DFT results

Calculations on hafnium at the zirconium position (Hf_Zr) in zirconium ruthenium silicide Zr4Ru7Si6 in Im-3m (site fraction 1/8) with OFR2 (remark: doubtful: it includes the strain energy of another functional's geometry) yield a substitution energy of 0.05 eV.

Calculations on bismuth at the cadmium position (Bi_Cd) (site 1 of 3) in ordered Cd0.375Hg0.625Se in Pm (site fraction 1/6) with r²SCAN yield a substitution energy of 1.85 eV.

With GGA-PBEsol, we obtain for zirconium at the niobium position (Zr_Nb) in niobium sulfide Nb3S4 in P63/m (site fraction 1/12) a substitution energy of -0.97 eV.

Calculations on Zr substituting for V (next to 1 Rh and 13 V) in V7Rh in I4/mmm (1 in 28) with GGA-PBEsol yield a substitution energy of 1.37 eV.

Calculations on arsenic at the antimony position (As_Sb) in Sn2Sb2Se5 in P-3m1 (site fraction 1/8) with r2SCAN+rVV10 yield a substitution energy of 0.52 eV.

Calculations on molybdenum at the zirconium position (Mo_Zr) in ordered Hf0.5Zr0.5N in P-6m2 (site fraction 1/9) with r²SCAN yield a substitution energy of 3.15 eV.

With PET-MAD-S 1.6 (machine-learned potential), we obtain for scandium at the zirconium position (Sc_Zr) in Hf-Zr-In compound Hf3Zr3In in P63/m (site fraction 1/12) a substitution energy of -0.01 eV.

With r²SCAN, we obtain for tin at the scandium position (Sn_Sc) in pyrochlore Sc2Si2O7 in Fd-3m (site fraction 1/8) a substitution energy of 7.73 eV.

With HSE, we obtain for Lu substituting for Sc in Sc4TiAl3 in P4/mmm (1 in 16) a substitution energy of 0.24 eV.

With GGA-PBEsol, we obtain for gallium at the silicon position (Ga_Si) (site 1 of 4) in Sn4Si4C3Ge5 in P1 (site fraction 1/8) (remark: doubtful: it relaxed to a cell whose proportions differ from the given one's by over 8%) a substitution energy of -0.28 eV.

Calculations on gold at the zinc position (Au_Zn) in Y-Ag-Zn compound Y4Ag3Zn in P4/mmm (site fraction 1/4) with optB88-vdW (remark: doubtful: it includes the strain energy of another functional's geometry) yield a substitution energy of -1.06 eV.

With optPBE-vdW, we obtain for aluminum at the tin position (Al_Sn) in Ti-Sn compound Ti3Sn in Pm-3m (site fraction 1/8) a substitution energy of -0.04 eV.

With r²SCAN, we obtain for Si substituting for Ge (7-fold site) in ZrNi2Ge3 in I4/mmm (1 in 12) a substitution energy of -0.33 eV.

With TM, we obtain for Cd substituting for Ag in Au2AgSn in P4/mmm (1 in 8) (remark: doubtful: it includes the strain energy of another functional's geometry) a substitution energy of -0.11 eV.

With DFT-LDA, we obtain for Ge substituting for Si (next to 1 Si and 3 Te) in Si2Te2I in P-1 (1 in 12) (remark: doubtful: it includes the strain energy of another functional's geometry) a substitution energy of 0.18 eV.

With r²SCAN, we obtain for silver at the tin position (Ag_Sn) (site 1 of 2) in magnesium lead tin sulfide MgPbSnS3 in P3m1 (site fraction 1/8) a substitution energy of 0.29 eV.

Calculations on nitrogen at the oxygen position (N_O) (6-fold site) in barium titanium niobium oxide BaTi2Nb2O6 in Cmmm (site fraction 1/18) with GGA-PBEsol yield a substitution energy of 3.33 eV.

With r²SCAN, we obtain for platinum at the titanium position (Pt_Ti) (3-fold site) in titanium carbide Ti8C5 in R-3m (site fraction 1/16) a substitution energy of 1.15 eV.

Calculations on silicon at the antimony position (Si_Sb) (site 4 of 4) in ordered In0.75Al0.25Sb in R3m (site fraction 1/16) with DFT-LDA (remark: doubtful: it includes the strain energy of another functional's geometry) yield a substitution energy of 0.99 eV.

With r²SCAN, we obtain for antimony at the titanium position (Sb_Ti) in ordered BaZr0.5Ti0.5O3 in Fm-3m (site fraction 1/4) a substitution energy of 6.45 eV.

Calculations on platinum at the molybdenum position (Pt_Mo) in A15 Mo3Ge (site fraction 1/24) with HSE yield a substitution energy of 1.29 eV.

With GGA-PBEsol, we obtain for I substituting for Te in Ba5Bi2OTe in P4/mmm (1 in 4) (remark: doubtful) a substitution energy of 0.12 eV.

With HSE, we obtain for Bi substituting for Cd (site 2 of 2) in BeCd3O4 in Pmn21 (1 in 12) (remark: doubtful: it includes the strain energy of another functional's geometry) a substitution energy of 1.47 eV.

With r²SCAN, we obtain for sulfur at the phosphorus position (S_P) (site 1 of 2) in In6P2As3Sb in P1 (site fraction 1/4) (remark: doubtful) a substitution energy of -0.10 eV.

With GGA-PBEsol, we obtain for aluminum at the gallium position (Al_Ga) in Ca-Pt-Ga compound Ca3Pt4Ga4 in I-42m (site fraction 1/12) a substitution energy of -0.24 eV.

Calculations on titanium at the scandium position (Ti_Sc) in scandium indium gallium nitride ScInGaN3 in P-3m1 (site fraction 1/8) with HSE (remark: doubtful: it includes the strain energy of another functional's geometry) yield a substitution energy of 1.74 eV.

Calculations on Mn substituting for Cu in IrRhCuSi in F-43m (1 in 8) with GGA-PBEsol yield a substitution energy of -0.17 eV.

Calculations on tellurium at the boron position (Te_B) in hexagonal HfB2 (site fraction 1/16) with vdW-DF3-opt1 (remark: doubtful: it includes the strain energy of another functional's geometry) yield a substitution energy of 9.96 eV.

Calculations on beryllium at the nickel position (Be_Ni) in Cu3Au-type PtNi3 (site fraction 1/24) with GGA-PBEsol yield a substitution energy of -0.81 eV.

With PET-OMat-S (machine-learned potential), we obtain for cadmium at the lithium position (Cd_Li) in rubidium lithium arsenide Rb2LiAs in Cmcm (site fraction 1/8) a substitution energy of 0.36 eV.

With HSE, we obtain for As substituting for Ge in W2GeSi3 in P21/m (1 in 4) (remark: doubtful: it includes the strain energy of another functional's geometry) a substitution energy of 0.58 eV.

Calculations on lithium at the gallium position (Li_Ga) in Sc-Zn-Ga compound Sc2ZnGa in P4/mmm (site fraction 1/8) with HSE yield a substitution energy of 1.30 eV.